Calculated properties

Task: estimate the HSE06 result for the Sn_Zn-Vac_Zn associate in wurtzite ZnO (P63mc) (charge +2, spin 1, about Cs symmetry, nucleus: Sn with 5 O at 1.93 to 2.33 Å, part of the defect, 4.42 Å from the atom with the most spin).
Answer: spin density integrated over the atom's Voronoi cell 0.000 electrons

Task: estimate the PBEsol on HSE06 geometries result for a vacancy of Si next to interstitial H in diamond cubic Si (Fd-3m) (charge -1, spin 1, about C3v symmetry, nucleus: Si with 4 Si at 2.36 to 2.37 Å, 2.37 Å from the atom with the most spin, mean of 6 alike) (remark: the ground state is unsure).
Answer: spin density integrated over the atom's Voronoi cell 0.047 electrons

Task: estimate the DD-PBE0 on HSE06 geometries result for Mg_Sn in rutile SnO2 (P42/mnm) (charge +1, spin 3/2, about Cs symmetry, nucleus: Sn with 6 O at 2.06 to 2.10 Å, 4.26 Å from the atom with the most spin, mean of 2 alike) (remark: a lower, rearranged state exists; the ground state is unsure).
Answer: spin density integrated over the atom's Voronoi cell 0.000 electrons

Task: estimate the HSE06 result for Vac_Si in 4H-SiC (4H polytype, charge -3, spin 1/2, on the quasi-cubic site of Si, about Cs symmetry, nucleus: C with 4 Si at 1.87 to 1.91 Å, 3.15 Å from the atom with the most spin).
Answer: spin density integrated over the atom's Voronoi cell 0.018 electrons and PAW-sphere p spin population of the atom 0.012 electrons

Q: What does DD-PBE0 on HSE06 geometries give for Vac_La in A-La2O3 (charge 0, spin 1/2, about C1 symmetry, nucleus: La with 7 O at 2.27 to 2.86 Å, 3.35 Å from the atom with the most spin) (remark: a lower, rearranged state exists; the state is in doubt)?
A: The spin density integrated over the atom's Voronoi cell is 0.004 electrons.

Q: What does r²SCAN on HSE06 geometries give for Cu_i in monoclinic HfO2 (P21/c) (charge +2, spin 1/2, about Ci symmetry, nucleus: Hf with 7 O at 2.03 to 2.25 Å, 3.78 Å from the atom with the most spin, mean of 2 alike)?
A: The spin density integrated over the atom's Voronoi cell is 0.002 electrons.

Task: estimate the DD-PBE0 on HSE06 geometries result for P_Si in sinoite (Si2N2O) (charge 0, spin 1/2, about C1 symmetry, nucleus: Si with 1 O at 1.63 Å and 3 N at 1.71 to 1.72 Å, 2.98 Å from the atom with the most spin) (remark: this charge is never the stable one).
Answer: spin density integrated over the atom's Voronoi cell 0.011 electrons

Q: What does PBEsol on HSE06 geometries give for As on Si's site in alpha-quartz SiO2 (P3221) (charge 0, spin 1/2, about C2 symmetry, nucleus: Si with 4 O at 1.61 to 1.62 Å, 4.73 Å from the atom with the most spin, mean of 2 alike) (remark: this charge is never the stable one)?
A: The spin density integrated over the atom's Voronoi cell is 0.000 electrons.